First-principles data

r²SCAN+rVV10 gives the band of the O-H stretch of weakly hydrogen-bonded OH bonded to Si (the higher in wavenumber of 2 such; 4 modes per cell) at the reacting site after the step O-H* + MoOCl4 → O-MoOCl3* + HCl on low-cristobalite SiO₂(101) (single-silanol coverage: 4.9 nm⁻²) (in-plane cell area of 1.6 nm²) (remark: such values missed their lab check in r2SCAN+rVV10; the product may have lower forms) an ω_harm (intensity-weighted mean) of 3749 cm⁻¹ and a harmonic vibrational frequency upon H-to-D isotopic substitution of 2731 cm⁻¹.
DFT (r2SCAN) gives the (Te_Si–Nᵢ) defect complex in Si-I (charge +1, Cs symmetry, local vibrational mode: the highest of 3) a harm. freq. of 1039 cm⁻¹, a harmonic vibrational frequency (64-site supercell, single k-point) of 1046 cm⁻¹ and a harmonic frequency ω with nitrogen-15 substituted for the defect's nitrogen-14 atom of 1011 cm⁻¹.
HSE06 at r²SCAN's lattice gives the (C_Si–Hᵢ) defect complex in beta-Si₃N₄ (space group P6₃/m) (charge +1, C1 symmetry, local vibrational mode: the 2nd highest of 5, mainly a stretch of N-C) a harm. freq. of 1325 cm⁻¹.